Calculated properties

AgBiTe₂ (silver bismuth telluride) (R3̄m), element: Ag
functional: PBEsol, harmonic
lowest optical phonon frequency at Γ (PBEsol, negative if imaginary): 62 1/cm
PBEsol maximum zone-center phonon frequency without the nonanalytic term: 117 1/cm
minimum phonon wavenumber over wave vectors that double the unit cell (DFT-PBEsol, negative when imaginary): -20 1/cm
most negative imaginary-mode wavenumber calculated with the PBEsol functional (0 if none): -20 1/cm
upper edge of the PBEsol phonon spectrum: 132 1/cm